Computed values

crystal & method & remark & result \\
\hline
a-Zn–W–In–Ga–O (28.1 at.% Zn, 8.1 at.% W, 2.4 at.% In, 2 at.% Ga and 59.3 at.% O) & r2SCAN+rVV10 & a learned potential made the glass & mass density ρ$_{m}$ 6.032 g/cm^3; Young's modulus (Y) 69.3 GPa; mean coordination of the cations 4.54; average nearest-neighbor bond length 1.960 angstrom; E$_{form}$ -1.81 eV atom⁻¹ \\
amorphous lanthana & r2SCAN with HSE06's shift & a learned potential made the glass & calculated Tauc-plot optical bandgap 4.77 eV; n(633 nm) 2.081 \\
a-Si–Al–O (27 at.% Si, 7.6 at.% Al and 65.4 at.% O) & r²SCAN & a learned potential made the glass & E$_{form}$ -2.925 eV atom⁻¹ \\
FeB metallic glass (atomic ratio Fe:B = 72:28) & r²SCAN & a learned potential made the glass & mass density ρ$_{m}$ 7.183 g/cm^3; mean coordination number 12.0; average nearest-neighbor bond length 2.421 angstrom; E$_{form}$ -0.0142 eV atom⁻¹ \\
a-Si–Al–Y–O–N (20.1 at.% Si, 10 at.% Al, 10 at.% Y, 38.9 at.% O and 20.9 at.% N) & r²SCAN & a learned potential made the glass & low-frequency dielectric constant 10.6 \\
amorphous Ge20Si20S60 & r2SCAN+D3 & a learned potential made the glass & E$_{form}$ -0.464 eV atom⁻¹ \\
a-InSiSe (atomic ratio In:Si:Se = 20:22:58) & r2SCAN+rVV10 & a learned potential made the glass & mass density ρ$_{m}$ 4.272 g/cm^3; Young's modulus (Y) 19.3 GPa; mean coordination number 2.70; average nearest-neighbor bond length 2.454 angstrom; E$_{form}$ -0.442 eV atom⁻¹ \\
a-Si–Al–Ta–O (17.4 at.% Si, 14.2 at.% Al, 3.5 at.% Ta and 64.9 at.% O) & r²SCAN & a learned potential made the glass & calculated bandgap energy with band tails included 4.38 eV \\
a-Si–Na–B–O (21.9 at.% Si, 12.1 at.% Na, 6.5 at.% B and 59.5 at.% O) & r2SCAN+rVV10 & a learned potential made the glass & mass density ρ$_{m}$ 2.264 g/cm^3; Young's modulus (Y) 44.6 GPa; mean coordination of the cations 4.13; average nearest-neighbor bond length 1.879 angstrom; E$_{form}$ -2.74 eV atom⁻¹ \\
a-Hf–Pb–Zn–O (20.9 at.% Hf, 9.5 at.% Pb, 9.1 at.% Zn and 60.5 at.% O) & r²SCAN & a learned potential made the glass & low-frequency dielectric constant 20.7 \\
amorphous Mo50B40Si10 & r²SCAN & a learned potential made the glass & mass density ρ$_{m}$ 7.874 g/cm^3; mean coordination number 10.9; average nearest-neighbor bond length 2.531 angstrom; E$_{form}$ -0.118 eV atom⁻¹ \\
amorphous Si57B19Al12Zr12 oxide & r2SCAN+rVV10 & a learned potential made the glass & mass density ρ$_{m}$ 2.599 g/cm^3; Young's modulus (Y) 64.7 GPa; mean coordination of the cations 3.99; average nearest-neighbor bond length 1.670 angstrom; E$_{form}$ -2.97 eV atom⁻¹ \\
a-Si–B–Y–O (18.8 at.% Si, 8.7 at.% B, 8.7 at.% Y and 63.8 at.% O) & r2SCAN with HSE06's shift & a learned potential made the glass & calculated Tauc-plot optical bandgap 6.51 eV; n(633 nm) 1.613 \\
a-SiB:H (29 at.% Si, 66 at.% B and 5 at.% H, 2.212 g/cm3) & r2SCAN with HSE06's shift & a learned potential made the glass; this method failed a lab check: refractive index & n(633 nm) 3.427 \\
amorphous carbon (3.674 g/cm3) & r2SCAN+rVV10 & a learned potential made the glass & Young's modulus (Y) 1150 GPa; mean coordination number 3.96; average nearest-neighbor bond length 1.504 angstrom; E$_{form}$ 0.629 eV atom⁻¹; pressure 44 GPa \\
a-Si–Al–B–Ge–O (14 at.% Si, 9.4 at.% Al, 6.5 at.% B, 6.1 at.% Ge and 64 at.% O) & r²SCAN & a learned potential made the glass & low-frequency dielectric constant 4.71 \\
a-Si–Y–Al–B–O–N (17.8 at.% Si, 11.4 at.% Y, 6.7 at.% Al, 3.6 at.% B, 45.4 at.% O and 15.1 at.% N) & r2SCAN with HSE06's shift & a learned potential made the glass & calculated Tauc-plot optical bandgap 5.03 eV; n(633 nm) 1.804 \\
a-Bi–Ti–Nb–O (25.2 at.% Bi, 9.3 at.% Ti, 2.6 at.% Nb and 62.9 at.% O) & r2SCAN with HSE06's shift & a learned potential made the glass & calculated Tauc-plot optical bandgap 3.51 eV; n(633 nm) 2.343 \\
a-Ta–Si–Y–Sc–O–N (16.2 at.% Ta, 12.6 at.% Si, 5.4 at.% Y, 1.8 at.% Sc, 38.3 at.% O and 25.6 at.% N) & HSE & a learned potential made the glass & calculated bandgap energy with band tails included 3.39 eV \\
amorphous Si65B35 oxynitride with 60% N & r2SCAN+rVV10 & a learned potential made the glass & mass density ρ$_{m}$ 2.559 g/cm^3; Young's modulus (Y) 154 GPa; mean coordination of the cations 3.61; average nearest-neighbor bond length 1.622 angstrom; E$_{form}$ -1.65 eV atom⁻¹ \\
amorphous Si50K25Na15Ge10 oxide & r²SCAN & a learned potential made the glass & low-frequency dielectric constant 6.05 \\
a-Ti–Bi–O (19.8 at.% Ti, 16.2 at.% Bi and 64 at.% O) & r2SCAN+rVV10 & a learned potential made the glass & mass density ρ$_{m}$ 6.429 g/cm^3; Young's modulus (Y) 85.2 GPa; mean coordination of the cations 5.64; average nearest-neighbor bond length 2.125 angstrom; E$_{form}$ -2.52 eV atom⁻¹ \\
a-GeSbTeSe (atomic ratio Ge:Sb:Te:Se = 15:22:50:13) & r2SCAN with HSE06's shift & a learned potential made the glass; this method failed a lab check: Tauc gap, between like materials & calculated Tauc-plot optical bandgap 0.719 eV \\
a-Si–Mg–O–N (31.7 at.% Si, 9.5 at.% Mg, 30.6 at.% O and 28.2 at.% N) & r2SCAN+rVV10 & a learned potential made the glass & mass density ρ$_{m}$ 2.831 g/cm^3; Young's modulus (Y) 150 GPa; mean coordination of the cations 4.18; average nearest-neighbor bond length 1.793 angstrom; E$_{form}$ -2.01 eV atom⁻¹ \\